Computed values

[PET-OMAD-S (machine-learned potential)] MgCd2S3 (010) (Cmc21, no. 36), 7.1 Å thick film: surface energy = 0.43 J m⁻²
[WC] HfGe3O8 (P2/m), Ag substituting for Ge (site 2 of 2), 1 in 12: cell spin magnetic moment = 1 μ_B, largest local magnetic moment (spin contribution) = 0.338 μ_B